Simulation summary

Q: What does rSCAN give for Ca1 Fe1 Ni1 Si2 in I4̄m2, tetragonal (-1% biaxial strain in the (001) plane) (remark: doubtful: the average over energy may be far from the value at the Fermi level itself, and can even change the other way)?
A: The density of states within about 0.2 eV of the Fermi energy is 0.378 states/eV per atom.

Task: estimate the r2SCAN meta-GGA result for Cu3 Pt2 in R3̄m, rhombohedral (on the lattice of Co2Cu3).
Answer: density of states within about 0.2 eV of the Fermi energy 0.329 states/eV per atom

Q: What does DFT-LDA give for NiCo2Si2 in Pmma?
A: The density of states within about 0.2 eV of the Fermi energy is 0.611 states/eV per atom.

Q: What does WC give for Ag1 Ba1 In6 in P4/mmm, tetragonal?
A: The density of states within about 0.2 eV of the Fermi energy is 0.279 states/eV per atom.

Task: estimate the OFR2 result for As2 Ba1 Zr1 in P6₃/mmc, hexagonal (+1% biaxial strain in the (10-10) plane).
Answer: density of states within about 0.2 eV of the Fermi energy 0.181 states/eV per atom

Task: estimate the r2SCAN meta-GGA result for Al2 Co4 Cr1 Fe1 in R3̄m, rhombohedral.
Answer: density of states within about 0.2 eV of the Fermi energy 0.482 states/eV per atom, spin polarization near EF 52.89 %, G_VRH 116.2 GPa, E_VRH 293.6 GPa, elastic stiffness coefficient c11 394.3 GPa and elastic stiffness coefficient c12 131.0 GPa

Q: What does DFT (PBEsol) give for Ag1 Co6 Cu1 in Pmm2, orthorhombic (at 10 GPa)?
A: The density of states within about 0.2 eV of the Fermi energy is 0.974 states/eV per atom, the spin polarization near EF is -68.61 % and the largest on-site spin moment is 1.732 μB.

Task: estimate the rev-vdW-DF2+SOC result for Ce2GeBr2 in P-3m1.
Answer: density of states within about 0.2 eV of the Fermi energy 3.019 states/eV per atom, largest on-site spin moment 0.775 μB and largest absolute orbital contribution to an atom's magnetic moment 0.663 μB